scalar-relativistic PBE0 predicts that a pair of neutral Cl and Co atoms in vacuum (lowest state found, referenced to the free atoms) (remark: not checked against measurements) has an interaction energy ΔE_int at 0.5 Å of 879.7 eV, an interaction energy ΔE_int at 0.6 Å of 503.8 eV, an interaction energy ΔE_int at 0.7 Å of 277.6 eV, an interaction energy ΔE_int at 0.8 Å of 155.9 eV, an interaction energy ΔE_int at 0.9 Å of 92.43 eV and an interaction energy ΔE_int at 1 Å of 57.77 eV.

r2SCAN+rVV10 gives the etch step (*Si)3CH + H2O(g) → (*Si)3C(OH) + H2(g) (H2O replacing H) on 4H-SiC(000-1), with one H on each top C atom (0.98 nm² cell) (remark: on the hexagonally stacked one of this polytype's two terraces) a vibrational zero-point correction to ΔE‡ with respect to the pre-reaction adsorption complex of -0.17 eV, a vibrational zero-point correction to the saddle-point energy relative to the infinitely separated reactants of -0.14 eV, a vibrational zero-point correction to ΔE_ads of the unreacted molecule of 0.03 eV and a zero-point energy correction to the reaction energy from separated reactants to separated products of -0.20 eV.

HISS predicts that N on O's site with added F near the interface of amorphous Al2O3 on amorphous InGaZnO4 (6.5 Å into the amorphous InGaZnO4 from interface 1) (remark: one site in one model; a metastable level in HSE06; the glass itself may hold the carrier; includes a wider rearrangement of the stack; the same calculation in HSE06 missed its lab check) has a (+1/0) charge transition level above the VBM of amorphous InGaZnO4 of 2.61 eV and a (0/-1) charge transition level above the VBM of amorphous InGaZnO4 of 3.51 eV.

HSE06-D3(BJ)//r2SCAN+rVV10 predicts that bis(ethylcyclopentadienyl)ruthenium adsorbed on a full inhibitor layer of trimethoxy(propyl)silane (bound by Si(nPr)(OMe)3 + H* → SiC5H13O2* + CH4O; 2.5 per nm²), less one molecule per cell, on amorphous HfO2 with 6.7 OH per 100 Å² of surface (lateral cell area: 1.19 nm²) (remark: not checked against measurements; one patch of a glass that a learned potential made) has a molecular ΔE_ads (negative for binding) of -1.13 eV.

ωB97M-V//ωB97X-D3(BJ) gives gaseous BF3(PMe3) (name: trifluoro(trimethylphosphine)boron) an E⁺(R_cation) − E⁺(R_neutral) for a cation made of weakly interacting fragments of -1.85 eV.

harmonic transition-state theory on r2SCAN+rVV10//rev-vdW-DF2 predicts that the reaction H2* → 2 H* on Si-terminated CoSi2(111) precovered with 8.1 Cl per nm² (1.12 nm² cell) (remark: the same calculation in rev-vdW-DF2 missed its lab check on clean surfaces' barriers; the surface itself rearranges; DFT didn't follow the whole path) has a log10(k_1/s⁻¹), forward step, T = 200 °C of -0.9, a log10(k_1/s⁻¹), forward step, T = 300 °C of 1.1, a log10(k_1/s⁻¹), forward step, T = 400 °C of 2.4, a log10(k_rev/s⁻¹) at 300 °C, per site at unit coverages of -1.6 and a common logarithm of the reaction probability per surface collision from the gas phase at 300 °C, layer blocking not included of -10.7.

r²SCAN predicts that an O atom (bonded to 1 In, 1 Ga and 2 Zn; to 1 In, 1 Ga and 1 Zn without the defect; 3.40 Å from the defect) at interstitial H (charge +1; as a hydroxyl; nearest metals In at 2.7 Å, Zn at 2.8 Å, In at 2.8 Å, In at 3.1 Å and In at 3.1 Å) in InGaZnO4 (amorphous, quench rate = 270 K/ps) (remark: such values missed their lab check; a learned potential made the glass; includes a lasting rearrangement of the glass) has an oxygen-17 quadrupolar coupling C_Q of 3.37 MHz and an asymmetry parameter of the nuclear quadrupole interaction of 0.28.

optB88-vdW//rev-vdW-DF2 gives the decomposition step of surface-bound cyclic CH(CH2CH3)CH2CH2CH2CH2CH2 to cyclic C(CH2CH3)CH2CH2CH2CH2CH2 plus adsorbed H on Mo(111) (remark: not checked against measurements) a Δ_rE for separately adsorbed species of 0.08 eV.

transition-state theory on HSE06//r2SCAN+rVV10 with r2SCAN+rVV10's prefactor predicts that a single Pd adatom on a MoS2 monolayer (remark: the same calculation in r2SCAN+rVV10 missed its lab check on barriers) has a per-path rate constant for hopping in the lowest-barrier direction at 25 °C of 7.5e+06 s⁻¹, a per-path rate constant for hopping in the lowest-barrier direction at 100 °C of 1.1e+08 s⁻¹, a per-path rate constant for hopping in the lowest-barrier direction at 250 °C of 2.2e+09 s⁻¹ and a per-path rate constant for hopping in the lowest-barrier direction at 400 °C of 1.2e+10 s⁻¹.

r²SCAN predicts that wurtzite ZnO alloyed with Mg at 66.7% of the cation sites ((0001) film, biaxial strain ε = -3%, one quasi-random cation arrangement in a Mg32Zn16O48 cell) (remark: not checked against measurements) has a c-axis longitudinal acoustic velocity with piezoelectric stiffening of 8.16 km/s.

ωB97M-V/SMD//B3LYP-D4 with 12 explicit outer waters and a learned potential's vibrations predicts that the aqueous conversion of [Ta(O2)(OH)4(H2O)]⁻ (pentagonal bipyramidal, singlet, ligand bound by 2 O) to [Ta(O2)(OH)4]⁻ (trigonal prismatic, singlet, ligand bound by 2 O) (balanced by liquid water; ligand, in any protonation state: peroxide) (remark: not checked against measurements; unsure by about 10 kJ/mol) has a standard Gibbs free energy change at 25 °C of 17.0 kJ mol⁻¹.

r2SCAN + spin-orbit coupling + Boltzmann transport with a constant relaxation time gives B2 LiTl (r2SCAN-relaxed structure) (remark: the same calculation in r2SCAN missed its lab check on Hall coefficients for a constant mean free path) a weak-field ordinary Hall coefficient at 295 K of -0.377 ×10⁻¹⁰ m³/C.

rev-vdW-DF2//r2SCAN+rVV10 gives the reaction HfCp(NMe2)3 → Hf(C5H5)(NMe2)2* + NMe2* (dissociative adsorption) on clean TiN(100) (1.16 nm² slab cell) (remark: not checked against measurements; its electronic state is in doubt) an E_ads before reaction (negative = bound) of -1.65 eV and a reaction energy with the separated reactants as the zero of energy, to the product of -2.26 eV.

DLPNO-CCSD(T)/CBS//B3LYP-D4 plus ωB97M-V/SMD solvation predicts that the splitting of the Si–O linkage of Si(NH2)(OH)2-OSiH3 (a molecular model of silicon oxynitride) by the F⁻ anion in aqueous media (1 M etchant, 3 more waters treated explicitly, associative channel) (remark: this method missed its lab check) has a largest free energy barrier at 25 °C measured from the reactants or any preceding minimum of 64.1 kJ mol⁻¹ and a log10 of the pseudo-first-order Eyring rate constant per bond in s⁻¹ at 25 °C and 1 mol/L etchant of 1.6.

LDA gives GaN (wurtzite), Li content 2.08% and Zr content 4.17% of cation sites (stress-free, Ga45Zr2LiN48 SQS supercell, one configuration) (remark: not checked against measurements) a κ_⊥ (static, perpendicular to c, fixed strain) of 10.14 and an ε_∥(0) for E ∥ c at fixed strain of 11.49.

r2SCAN+rVV10 gives tetraisopropoxohafnium adsorbed on a full inhibitor layer of acetic acid (bound by AcOH + OH* → C2H3O2* + H2O; 3.4 per nm²) on amorphous SiO2 with 4.1 OH per 100 Å² of surface (lateral cell area: 1.45 nm²) (remark: one patch of a glass that a learned potential made; the slab has a lower form) a nearest-neighbor distance from the molecule's Hf to surface O of 2.35 Å, a shortest distance from the molecule's Hf to an inhibitor's O of 2.30 Å, a nearest-neighbor distance from the molecule's O to surface Si of 1.80 Å, a Δz of the precursor's Hf from the undisturbed layer's top heavy atom, positive above it of -0.7 Å and a net charge of the adsorbed molecule by Bader charge analysis of 0.00 e.

HSE06 on r2SCAN+rVV10 geometries gives a free-standing (0001) film of 6 cation layers cut from hexagonal (P-3m1) La2O3 (indices based on a 3.9 × 3.9 × 6.1 Å unit cell, bare surfaces) (remark: not checked against measurements; the k-mesh can miss a band edge) an E_vac − E_CBM(bulk) averaged over both faces of 0.90 eV.

r²SCAN gives an In atom (bonded to 5 O; 3.74 Å from the defect) at interstitial H (charge +1; as a hydroxyl; nearest metals Ga at 2.5 Å, Ga at 2.5 Å, Ga at 2.7 Å, Ga at 2.8 Å and Ga at 3.1 Å) in amorphous In-Ga oxide (In:Ga = 1:5) (remark: not checked against measurements; a learned potential made the glass; without the cell's charged background, about 0.2 eV higher per unit of positive charge; with the core hole its sign may differ) a ΔE_B(In 1s, initial state) with respect to the pristine-film In average of 0.46 eV and a defect-induced initial-state shift in the In 1s binding energy of the same atom of 0.10 eV.

B2GP-PLYP-D3(BJ)//ωB97X-D3(BJ) predicts that electron-impact ion-pair formation from gas-phase MoOCl(NH2) giving MoO(NH2)⁺ and Cl⁻ (remark: not checked against measurements; a ground state's spin is unsure) has a thermochemical reaction threshold ΔE(0 K) of 8.48 eV.

r2SCAN on HSE06 geometries predicts that the point defect Mn(Si) in diamond cubic Si (charge -1, spin 2, about Cs symmetry, nucleus: Si with 3 Si at 2.32 to 2.36 Å and 1 Mn at 2.43 Å, 2.43 Å from the atom with the most spin, mean of 2 alike) (remark: may be spin-contaminated) has a N↑ − N↓ in the atom's Voronoi cell of -0.023 electrons.

r2SCAN-D4//ωB97X-D3(BJ) gives the gas-phase reaction Si(CH3)2(N(CH3)2)2 + SiH3OH → Si(CH3)2(OSiH3)(N(CH3)2) + HN(CH3)2 (second reactant: a molecular model of a lone silanol, in its smallest model; surface modeled: silica) (remark: not checked against measurements) an enthalpy of reaction at 298 K of -68.3 kJ mol⁻¹.

r²SCAN predicts that a Zn atom (bonded to 4 O at 1.95 to 2.06 Å) in amorphous In-Ga-Zn oxide (In:Ga:Zn = 1:1:4) (defect-free, quenched sample 1) (remark: such values missed their lab check; a learned potential made the glass; the sign means little, as η is near 1) has a ⁶⁷Zn NQCC (C_Q) of 11.5 MHz and an asymmetry parameter of the nuclear quadrupole interaction of 0.98.

HSE06 ΔSCF on r2SCAN geometries predicts that the point defect Ge(N) in α-GaN (charge -1, atom: Ge with 4 Ga at 2.21 to 2.22 Å, part of the defect) (remark: such values missed their lab check) has a Ge 2p core-level shift with respect to Ge_Ga in the +1 charge state of -4.79 eV.

GGA-PBEsol predicts that the point defect H(i) in zinc-blende GaAs (space group F-43m) (in the q = +1 charge state) (remark: from a small supercell, whose images affect the defect strongly) has a d(H–As) to the closest As atom of 1.56 Å, a d(H–Ga) to the closest Ga atom of 1.86 Å, a 2nd to 4th shortest H–Ga interatomic distance of 3.17 Å and a 2nd to 4th shortest H–As interatomic distance of 3.23 Å.

r2SCAN+rVV10 predicts that the polar Pca2₁ phase of ZrO2 with 6.25 cat.% Dy and compensating vacancies on 1.56% of O sites (fully relaxed, one Zr30Dy2O63 special quasirandom structure (SQS), single-domain, x_1 along the long axis and x_3 along P, with P referenced to fluorite) (remark: not checked against measurements) has an elastic tensor component C11 of 357 GPa, an elastic tensor component C22 of 372 GPa, an elastic tensor component C33 of 366 GPa, an elastic tensor component C23 of 124 GPa, an elastic tensor component C13 of 112 GPa and an elastic tensor component C12 of 144 GPa.

LDA gives the polar Pca2₁ phase of Hf0.5Zr0.5O2 with 6.25 cat.% Gd and compensating vacancies on 1.56% of O sites (in-plane cell vectors of the polar phase's (111) plane scaled by -1% biaxial strain, own orientation of lowest energy, one special quasi-random Hf15Zr15Gd2O63 cell) (remark: not checked against measurements; 4f levels left out) a computed E_gap (counting any defect levels) of 3.31 eV.

r²SCAN gives an O atom (bonded to 4 Ga; 3.74 Å from the defect) at an O vacancy holding two H (charge +2; as one H on metal and a hydroxyl; the missing O was bonded to 3 Ga; nearest metals Ga at 1.8 Å, Ga at 1.8 Å, Ga at 2.6 Å, Ga at 3.1 Å and Ga at 3.5 Å) in amorphous Ga2O3 (a-Ga2O3) (remark: not checked against measurements; a learned potential made the glass; without the cell's charged background, about 0.2 eV higher per unit of positive charge; with the core hole its sign may differ) a ΔE_B(O 1s, initial state) with respect to the pristine-film O average of -0.14 eV and a defect-induced initial-state shift in the O 1s binding energy of the same atom of 0.29 eV.

HSE06 on r2SCAN+rVV10 geometries gives monoclinic (P21/c) ZrO2 with Y on 18.8% of the cation sites and compensating vacancies on 4.69% of the O sites (stress-free, one quasi-random Zr26Y6O61 cell) (remark: not checked against measurements) a computed E_gap (counting any defect levels) of 5.14 eV.

r2SCAN ΔSCF predicts that the (C(O) + V(O)) complex in HfZrO4 (space group Pc) (polar orthorhombic phase, Hf and Zr in alternate (001) planes, charge 0, on the O site with 2 Zr at 2.03 to 2.16 Å and 1 Hf at 2.13 Å and the O site with 2 Zr at 2.04 to 2.16 Å and 1 Hf at 2.13 Å, atom: C with 2 Zr at 2.11 to 2.18 Å, 2 Hf at 2.20 to 2.32 Å and 2 O at 2.63 to 2.67 Å, part of the defect) (remark: such values missed their lab check) has a C 1s core-level shift with respect to C_O in the -2 charge state of 1.14 eV, an initial-state contribution to the C 1s core-level shift relative to substitutional C on the O site in charge state -2 of 1.25 eV and a core-hole screening contribution to the C 1s binding-energy shift with respect to substitutional C_O with charge -2 of -0.11 eV.

r2SCAN with HSE06 band edges predicts that Ca on Zn's site in Zn2SnO4 (space group P4122) (on the 4c site with 4 O neighbours at a mean 1.99 Å, in the growth that favours it most, with chemical potentials relative to the elements of -5.77 eV for Ca and -2.18 eV for Zn) (remark: not checked against measurements) has a formation energy in the 0 charge state with the Fermi level at the valence band maximum of 0.57 eV and a midgap formation energy of 0.57 eV.

HSE06 at r2SCAN's lattice predicts that the (N(Se) + H(i)) complex in zinc-blende ZnSe (space group F-43m) (charge 0, C3v symmetry, local vibrational mode: the highest of 4, mainly a stretch of N-H) has a harmonic wavenumber for a supercell of 64 lattice sites with single-k-point sampling of 3440 cm-1.

ωB97M-V/SMD//B3LYP-D4 with no outer waters gives [Cu(C2O4)(H2O)4](aq) (octahedral, doublet, ligand bound by 2 carboxyl O; ligand, in any protonation state: oxalate) an orbital energy of the HOMO of -9.841 eV, an energy of the lowest unoccupied molecular orbital (which may be diffuse) of -0.438 eV, an implicit solvation energy of -321.8 kJ mol⁻¹ and a dipole moment of 28.12 D.